Simulation summary

When a Ga atom (bonded to 5 O at 1.88 to 1.97 Å) in amorphous Ga2O3 (defect-free, quenched sample 5) is calculated with r2SCAN with semicore states (remark: such values missed their lab check; a learned potential made the glass), the ⁷¹Ga QCC (C_Q) is 15.4 MHz.

We ran LAK on r2SCAN geometries on a Ga atom (bonded to 4 O at 1.80 to 1.89 Å) in amorphous Ga-Zn oxide (Ga:Zn = 2:1) (defect-free, quenched sample 5) (remark: such values missed their lab check; a learned potential made the glass; the sign means little, as η is near 1) and found that its ⁷¹Ga QCC (C_Q) is -16.0 MHz.

We ran HSE06 on r2SCAN geometries on a Ga atom (neighbours O at 1.81, 1.83 and 1.88 Å; H at 1.56 Å; nearest metal Ga at 2.78 Å; 1.56 Å from the defect) at interstitial H (charge -1; as H on metal; nearest metals Ga at 1.6 Å, Ga at 2.3 Å, Ga at 2.5 Å, Ga at 2.7 Å and Ga at 3.0 Å) in amorphous In-Ga-Zn-O (In:Ga:Zn = 2:3:1) (remark: such values missed their lab check; a learned potential made the glass; usually not the lowest form at this charge) and found that its ⁷¹Ga QCC (C_Q) is -18.3 MHz and its asymmetry parameter of the nuclear quadrupole interaction is 0.55.

When a Ga atom (bonded to 4 O at 1.80 to 1.88 Å) in amorphous Ga-Zn oxide (Ga:Zn = 5:1) (defect-free, quenched sample 6) is calculated with LAK on r2SCAN geometries (remark: such values missed their lab check; a learned potential made the glass), the ⁷¹Ga QCC (C_Q) is -11.6 MHz.

We ran r2SCAN with semicore states on a Ga atom (bonded to 5 O at 1.88 to 2.00 Å) (the higher in coupling of 2 such) in indium gallium oxide (amorphous, 1 In per 5 Ga) (defect-free, quenched sample 5) (remark: such values missed their lab check; a learned potential made the glass) and found that its ⁷¹Ga QCC (C_Q) is 26.5 MHz.

When a Ga atom (bonded to 4 O; 3.79 Å from the defect) at an O vacancy (charge +2; the missing O was bonded to 1 In and 2 Ga; nearest metals Ga at 1.8 Å, In at 2.1 Å, Ga at 2.6 Å, Ga at 3.2 Å and In at 3.3 Å) in indium gallium oxide (amorphous, 1 In per 2 Ga) is calculated with r²SCAN (remark: such values missed their lab check; a learned potential made the glass; includes a lasting rearrangement of the glass), the ⁷¹Ga QCC (C_Q) is 10.0 MHz and the asymmetry parameter of the nuclear quadrupole interaction is 0.25.

We ran LAK on r2SCAN geometries on a Ga atom (bonded to 5 O; 2.70 Å from the defect) at interstitial H (charge +1; as a hydroxyl; nearest metals Zn at 2.4 Å, Zn at 2.4 Å, Zn at 2.4 Å, Zn at 2.7 Å and Ga at 2.7 Å) in gallium zinc oxide (amorphous, 1 Ga per 1 Zn) (remark: such values missed their lab check; a learned potential made the glass) and found that its ⁷¹Ga QCC (C_Q) is -19.6 MHz.

We ran HSE06 on r2SCAN geometries on a Ga atom (bonded to 4 O; 3.30 Å from the defect) at interstitial H (charge -1; as a hydroxyl; nearest metals In at 2.5 Å, In at 2.5 Å, Zn at 2.9 Å, In at 2.9 Å and Zn at 3.0 Å) in amorphous In-Ga-Zn-O (In:Ga:Zn = 2:1:3) (remark: such values missed their lab check; a learned potential made the glass; metals trap two of the electrons, and in HSE06 such forms are almost never as stable as charge +1; includes a lasting rearrangement of the glass; the sign means little, as η is near 1) and found that its ⁷¹Ga QCC (C_Q) is -13.4 MHz.

When a Ga atom (bonded to 5 O; 3.78 Å from the defect) at an O vacancy (charge 0; the missing O was bonded to 2 Ga and 1 Zn; nearest metals Ga at 1.6 Å, Zn at 1.7 Å, Ga at 2.2 Å, Ga at 2.6 Å and In at 3.3 Å) in amorphous In-Ga-Zn oxide (In:Ga:Zn = 1:4:1) is calculated with LAK on r2SCAN geometries (remark: such values missed their lab check; a learned potential made the glass), the ⁷¹Ga QCC (C_Q) is 14.8 MHz.

We ran LAK on r2SCAN geometries on a Ga atom (bonded to 4 O at 1.83 to 1.89 Å) (the higher in coupling of 2 such) in amorphous In-Ga-Zn-O (In:Ga:Zn = 3:2:1) (defect-free, quenched sample 8) (remark: such values missed their lab check; a learned potential made the glass) and found that its ⁷¹Ga QCC (C_Q) is 15.5 MHz.